alpha-ZrSi, relaxed using the r2SCAN functional, b the shortest axis and a the longest / r²SCAN + spin-orbit coupling / a-axis ρ₀λ figure of merit in the constant-mean-free-path approximation: 31.5 ×10⁻¹⁶ Ω m² / ρ₀λ product along b (constant mean free path approximation): 30.9 ×10⁻¹⁶ Ω m² / (ρ₀λ)_c, constant mean free path: 33.5 ×10⁻¹⁶ Ω m² / ρ_0λ from the directionally averaged conductivity in the constant-mean-free-path approximation: 32.0 ×10⁻¹⁶ Ω m²
MgAlSi in Pnma, orthorhombic, after r2SCAN structural relaxation, unit cell with b < a < c / PBEsol / a-axis ρ₀λ figure of merit in the constant-mean-free-path approximation: 31.3 ×10⁻¹⁶ Ω m² / ρ₀λ product along b (constant mean free path approximation): 9.83 ×10⁻¹⁶ Ω m² / (ρ₀λ)_c, constant mean free path: 12.4 ×10⁻¹⁶ Ω m² / ρ_0λ from the directionally averaged conductivity in the constant-mean-free-path approximation: 14.0 ×10⁻¹⁶ Ω m²
YPd2In in Fm-3m, cubic, r2SCAN-optimized geometry / HSE06 (remark: the lattice has imaginary phonons at 295 K in one or more functionals) / ρ₀λ product (constant mean free path approximation): 10.4 ×10⁻¹⁶ Ω m²
CaZn11 in I41/amd, tetragonal, r2SCAN-optimized geometry / HSE06 / a-axis ρ₀λ figure of merit in the constant-mean-free-path approximation: 21.8 ×10⁻¹⁶ Ω m² / (ρ₀λ)_c, constant mean free path: 26.0 ×10⁻¹⁶ Ω m² / ρ_0λ from the directionally averaged conductivity in the constant-mean-free-path approximation: 23.1 ×10⁻¹⁶ Ω m²